Calculated properties

DFT-HSE06 gives Ti interstitial within a freestanding 2H-WSe2 monolayer (remark: the same atoms are lower as another defect; such sites, shapes and spins missed their lab check) a net spin polarization N_↑ − N_↓ in the -1 charge state of 1 Bohr magnetons, a separation between the Ti atom and its closest neighbour, Se, for q = -1 of 2.45 Å, a Bader charge on Ti (q = -1) of 1.38 e, a net spin polarization N_↑ − N_↓ in the -2 charge state of 0.0 Bohr magnetons, a separation between the Ti atom and its closest neighbour, Se, for q = -2 of 2.46 Å and a Bader charge on Ti (q = -2) of 1.41 e. DFT-HSE06 predicts that V_O near the a-ZrO2/a-Al2O3 interface (d = 4.1 Å from interface 2 into a-ZrO2, local coordination 3 × Zr) (remark: one site in one model) has a net spin moment, q = +2 of 0.00 Bohr magnetons and a smallest Zr-Zr interatomic distance across the vacant site (charge state +2) of 3.67 Å. DFT-HSE06 predicts that free-standing monolayer phosphorene with an K adatom (remark: such sites, shapes and spins missed their lab check) has a net spin polarization N_↑ − N_↓ in the +1 charge state of 0.0 Bohr magnetons, a separation between the K atom and its closest neighbour, P, for q = +1 of 3.28 Å, a Δz of K above the outermost atomic plane (q = +1) of 2.64 Å, a Bader charge on K (q = +1) of 0.90 e, a net spin polarization N_↑ − N_↓ in the 0 charge state of 1 Bohr magnetons and a separation between the K atom and its closest neighbour, P, for q = 0 of 3.22 Å. DFT-HSE06 predicts that a Si dangling bond backed by two Si and one O near the SiO2/Si0.75Ge0.25(001) interface, with the Si0.75Ge0.25 strained to Si (0.8 Å deep in Si0.75Ge0.25, measured from interface 2) (remark: one site in one model) has a net spin moment, q = +1 of 0.00 Bohr magnetons, a distance from the Si atom to its nearest bonded neighbor, O, in the +1 charge state of 1.59 Å and an IAO partial charge on Si (charge state +1) of 0.89 e. DFT-HSE06 predicts that Sn_Si in free-standing monolayer WSi2N4 (remark: such sites, shapes and spins missed their lab check) has a net spin polarization N_↑ − N_↓ in the -2 charge state of 0.0 Bohr magnetons, a separation between the Sn atom and its closest neighbour, N, for q = -2 of 2.16 Å and a Bader charge on Sn (q = -2) of 1.23 e. DFT-HSE06 gives free-standing 2H-MoTe2 monolayer with P at the Mo site (remark: may be a broken-symmetry spin state; such sites, shapes and spins missed their lab check) a net spin polarization N_↑ − N_↓ in the 0 charge state of 1 Bohr magnetons, a net spin polarization N_↑ − N_↓ in the -1 charge state of 0.0 Bohr magnetons and a net spin polarization N_↑ − N_↓ in the -2 charge state of 1 Bohr magnetons. DFT-HSE06 gives a Si dangling bond (Si_3≡Si•) with added F near the Si2N2O/Si(001) interface (1.0 Å on the silicon side of interface no. 2) (remark: one site in one model) a net spin moment, q = 0 of 0.00 Bohr magnetons, a distance from the F atom to its nearest bonded neighbor, Si, in the 0 charge state of 1.61 Å and an IAO partial charge on F (charge state 0) of -0.53 e. DFT-HSE06 predicts that a Si dangling bond (backed by three Si) near the interface of Al2O3/SiO2 on Si(001) (0.7 Å into the Si from interface 4, the lower (001) face of Si against SiO2) (remark: one site in one model) has a net spin moment, q = 0 of 1 Bohr magnetons, a d(Si–Si), shortest bond of the Si atom, q = 0 of 2.331 Å, an IAO partial charge on Si (charge state 0) of -0.04 e and a Hirshfeld spin moment of the Si atom carrying the most spin, charge state 0 of 0.57 Bohr magnetons. DFT-HSE06 gives an O vacancy near the interface of amorphous SiO2 on amorphous InGaZnO4 (model 2) (1.2 Å into the amorphous InGaZnO4 from interface 1, at a site bonded to 1 In + 2 Zn) (remark: one site in one model) a net spin moment, q = +1 of 1 Bohr magnetons, a d_min(Zn-In) across the vacancy, q = +1 of 3.14 Å and a Hirshfeld spin moment of the Zn atom carrying the most spin, charge state +1 of 0.26 Bohr magnetons. DFT-HSE06 predicts that a missing O atom near the interface of SiO2 with 4H-SiC(1-100) (d = 4.6 Å from interface 2 into a-SiO2, local coordination 2 × Si) (remark: one site in one model) has a net spin moment, q = -2 of 0.00 Bohr magnetons and a smallest Si-Si interatomic distance across the vacant site (charge state -2) of 5.51 Å. DFT-HSE06 gives a freestanding 2H-phase WS2 monolayer with one W atom replaced by S under 2% in-plane biaxial tension (remark: such sites, shapes and spins missed their lab check) a net spin polarization N_↑ − N_↓ in the +1 charge state of 1 Bohr magnetons, a net spin polarization N_↑ − N_↓ in the 0 charge state of 0.0 Bohr magnetons and a net spin polarization N_↑ − N_↓ in the -1 charge state of 1 Bohr magnetons. DFT-HSE06 gives a missing oxygen atom near the interface of o-Hf0.5Zr0.5O2(100) on a-SiO2 (0.3 Å into the orthorhombic Hf0.5Zr0.5O2 from interface 1, at a site bonded to 1 Hf + 1 Si + 1 Zr) (remark: one site in one model) a net spin moment, q = +1 of 1 Bohr magnetons, a d_min(Hf-Zr) across the vacancy, q = +1 of 3.49 Å and a Hirshfeld spin moment of the Zr atom carrying the most spin, charge state +1 of 0.41 Bohr magnetons. DFT-HSE06 predicts that a vacancy of Se beside a vacancy of Se in free-standing monolayer PdSe2 (pentagonal) (remark: such sites, shapes and spins missed their lab check) has a net spin polarization N_↑ − N_↓ in the +1 charge state of 1 Bohr magnetons. DFT-HSE06 predicts that regular Si–Si bond near the Si(001)/Si4O5N2 interface (0.1 Å deep in the a-Si4O5N2 layer measured from interface 2, bonded to 1 N and 3 Si) (remark: one site in one model) has a net spin moment, q = 0 of 0.00 Bohr magnetons and a smallest Si-Si interatomic distance across the vacant site (charge state 0) of 2.27 Å. DFT-HSE06 gives an O vacancy with added NH near the interface of amorphous Al2O3 on amorphous InGaZn4O7 (distance from interface 1 into the amorphous Al2O3: 0.1 Å) (remark: one site in one model) a net spin moment, q = +2 of 0.00 Bohr magnetons. DFT-HSE06 gives an O vacancy with 2 N in place of 2 O beside it near the interface of amorphous HfO2 on amorphous InGa3Zn2O8 (0.2 Å into the amorphous HfO2 from interface 1) (remark: one site in one model) a net spin moment, q = 0 of 0.00 Bohr magnetons. DFT-HSE06 gives V_O near the a-HfO2/a-InGaZn4O7 interface (interface 1, depth 1.8 Å into a-InGaZn4O7, CN(Ga) = 1, CN(In) = 1, CN(Zn) = 2) (remark: one site in one model) a net spin moment, q = +2 of 0.00 Bohr magnetons and a smallest Zn-Zn interatomic distance across the vacant site (charge state +2) of 2.98 Å. DFT-HSE06 predicts that an N dangling bond (backed by two Si) with O in place of the N near the interface of Si3N4 on Si(001) (0.6 Å into the amorphous Si3N4 from interface 2) (remark: one site in one model) has a net spin moment, q = 0 of 0.00 Bohr magnetons, a distance from the O atom to its nearest bonded neighbor, Si, in the 0 charge state of 1.612 Å and an IAO partial charge on O (charge state 0) of -0.89 e. DFT-HSE06 predicts that a Si dangling bond (backed by three Si, a centre of the Pb family) with added H near the interface of SiO2 on (110)-oriented Si (0.9 Å on the silicon side of interface no. 2) (remark: one site in one model) has a net spin moment, q = 0 of 0.00 Bohr magnetons. DFT-HSE06 gives a near-interface H_i at the GaN(0001)/Al2O3 interface (interface 2: Al2O3 on the (000-1) N-terminated face of GaN, site 5.1 Å into the GaN, bonded to 1 N at q = +1, to 3 Ga at q = -1) (remark: one site in one model) a net spin moment, q = +1 of 0.00 Bohr magnetons, a distance from the H atom to its nearest bonded neighbor, N, in the +1 charge state of 1.005 Å and an IAO partial charge on H (charge state +1) of 0.25 e. DFT-HSE06 gives missing O atom with H added, near the boundary of amorphous HfO2 on amorphous In2O3 (distance from interface 1 into the amorphous In2O3: 0.6 Å) (remark: one site in one model; the passivant doesn't stay bonded at the defect) a net spin moment, q = +1 of 0.00 Bohr magnetons, a distance from the H atom to its nearest bonded neighbor, O, in the +1 charge state of 0.981 Å and an IAO partial charge on H (charge state +1) of 0.38 e. DFT-HSE06 gives a Ga dangling bond (backed by three N) with added F near the interface of SiO2 on the polar faces of Al0.25Ga0.75N (in Al0.25Ga0.75N, 0.5 Å from the metal-polar Al0.25Ga0.75N(0001)/SiO2 interface (no. 1)) (remark: one site in one model; the passivant doesn't stay bonded at the defect; the defect moves or rebonds away from this site) a net spin moment, q = -1 of 1 Bohr magnetons, a distance from the F atom to its nearest bonded neighbor, Al, in the -1 charge state of 1.663 Å, an IAO partial charge on F (charge state -1) of -0.57 e and a Hirshfeld spin moment of the Ga atom carrying the most spin, charge state -1 of 0.52 Bohr magnetons. DFT-HSE06 predicts that substitutional defect P_Sn in an unsupported 1T-SnS2 sheet one monolayer thick (remark: such sites, shapes and spins missed their lab check) has a net spin polarization N_↑ − N_↓ in the 0 charge state of 1 Bohr magnetons, a separation between the P atom and its closest neighbour, S, for q = 0 of 2.38 Å, a Bader charge on P (q = 0) of 0.93 e, a net spin polarization N_↑ − N_↓ in the -1 charge state of 0.0 Bohr magnetons, a separation between the P atom and its closest neighbour, S, for q = -1 of 2.23 Å and a Bader charge on P (q = -1) of 0.88 e. DFT-HSE06 predicts that a Si dangling bond (backed by three Si, a centre of the Pb family) near the interface of HfO2/SiO2 on Si(110) (0.9 Å into the Si from interface 4, the lower (110) face of Si against SiO2) (remark: one site in one model) has a net spin moment, q = 0 of 1 Bohr magnetons, a d(Si–Si), shortest bond of the Si atom, q = 0 of 2.292 Å, an IAO partial charge on Si (charge state 0) of -0.10 e and a Hirshfeld spin moment of the Si atom carrying the most spin, charge state 0 of 0.55 Bohr magnetons. DFT-HSE06 predicts that Fe on Mo's site beside a vacancy of S in free-standing monolayer 2H-MoS2 (remark: may be a broken-symmetry spin state; such sites, shapes and spins missed their lab check) has a net spin polarization N_↑ − N_↓ in the +1 charge state of 1 Bohr magnetons. DFT-HSE06 gives missing O atom with N added, near the boundary of amorphous Al2O3 on amorphous In3GaZn2O8 (distance from interface 2 into the amorphous In3GaZn2O8: 0.6 Å) (remark: one site in one model) a net spin moment, q = -1 of 0.00 Bohr magnetons, a distance from the N atom to its nearest bonded neighbor, Al, in the -1 charge state of 1.797 Å and an IAO partial charge on N (charge state -1) of -1.04 e. DFT-HSE06 gives an N vacancy near the interface of Si3N4 on the polar faces of GaN (3.3 Å into the GaN from interface 2, the N face, (000-1), of GaN against Si3N4, at a site bonded to 4 Ga) (remark: one site in one model) a net spin moment, q = 0 of 1 Bohr magnetons, a smallest Ga-Ga interatomic distance across the vacant site (charge state 0) of 2.97 Å and a Hirshfeld spin moment of the Ga atom carrying the most spin, charge state 0 of 0.28 Bohr magnetons. r2SCAN+rVV10 predicts that one Si atom on free-standing monolayer h-BN with a single N vacancy (the relaxed defect's two sides differ, and one is called the upper, at the transition state for passing through) has a net magnetic moment of 1 Bohr magnetons. DFT-HSE06 predicts that C_Cl in free-standing monolayer BiOCl (remark: the same atoms are lower as another defect; such sites, shapes and spins missed their lab check) has a net spin polarization N_↑ − N_↓ in the -2 charge state of 1 Bohr magnetons, a separation between the C atom and its closest neighbour, Bi, for q = -2 of 2.32 Å and a Bader charge on C (q = -2) of -1.19 e. DFT-HSE06 predicts that an interstitial H atom close to the interface of HfO2/SiO2 with Si0.75Ge0.25(001) pseudomorphically strained to Si (1.6 Å into the amorphous SiO2 from interface 1, the upper (001) face of Si0.75Ge0.25 against SiO2, bonded to 1 O at charge +1, bonded to 1 Si at charge -1) (remark: one site in one model; its depth differs with its charge) has a net spin moment, q = +1 of 0.00 Bohr magnetons, a distance from the H atom to its nearest bonded neighbor, O, in the +1 charge state of 0.972 Å and an IAO partial charge on H (charge state +1) of 0.45 e. DFT-HSE06 gives V_S in free-standing monolayer SnS (puckered) (remark: such sites, shapes and spins missed their lab check) a net spin polarization N_↑ − N_↓ in the +2 charge state of 0.0 Bohr magnetons, a net spin polarization N_↑ − N_↓ in the +1 charge state of 1 Bohr magnetons, a net spin polarization N_↑ − N_↓ in the 0 charge state of 0.0 Bohr magnetons, a net spin polarization N_↑ − N_↓ in the -1 charge state of 1 Bohr magnetons and a net spin polarization N_↑ − N_↓ in the -2 charge state of 0.0 Bohr magnetons. DFT-HSE06 gives a Si dangling bond (backed by two Si and one O) with added OH near the interface of HfO2 on Si(001) (d = 0.6 Å into Si, interface 2: lower Si(001)/HfO2) (remark: one site in one model) a net spin moment, q = 0 of 0.00 Bohr magnetons.